LDA predicts that an isolated sheet of monoclinic Nb2WS6 (C2/m) (1L) (remark: doubtful) has a density of electronic states g(E) within roughly 0.2 eV on either side of the Fermi level of 0.369 states/eV per atom.
OFR2 gives monoclinic Sr2Ca3Zn2 (C2/m) a density of electronic states g(E) within roughly 0.2 eV on either side of the Fermi level of 1.136 states/eV per atom.
PBEsol gives the (11-20) surface of MnCo3 (P-6m2) (7.3 Å film) (remark: doubtful) a density of electronic states g(E) within roughly 0.2 eV on either side of the Fermi level of 1.159 states/eV per atom, an electron spin polarization in an energy window around E_F of -26.06 % and a maximum site-projected spin moment of 3.494 μ_B.
LDA gives the (110) facet of tetragonal Ni3AgAl4 (P4/mmm) (thickness t = 8.1 Å) (remark: doubtful) a density of electronic states g(E) within roughly 0.2 eV on either side of the Fermi level of 0.503 states/eV per atom.
vdW-DF-cx predicts that the (010) facet of PtSn4-type IrSn4 (thickness t = 5.7 Å) (remark: doubtful) has a density of electronic states g(E) within roughly 0.2 eV on either side of the Fermi level of 0.588 states/eV per atom.
AM05 predicts that monoclinic Pt2AgB (P21/m) has a density of electronic states g(E) within roughly 0.2 eV on either side of the Fermi level of 0.256 states/eV per atom.
PBEsol gives the (001) surface of Y4PdNi (C2/c) (7.7 Å film) a density of electronic states g(E) within roughly 0.2 eV on either side of the Fermi level of 1.258 states/eV per atom.
vdW-DF-cx gives the (10-10) facet of hexagonal Mg6MnGa2 (P-62m) (thickness t = 13.9 Å) (remark: not the ground state) a density of electronic states g(E) within roughly 0.2 eV on either side of the Fermi level of 0.637 states/eV per atom and a maximum site-projected spin moment of 3.469 μ_B.